Simulation summary

Hf-Ni-Hg compound HfNi4Hg in F-43m; HSE06; E_f -0.26 eV/atom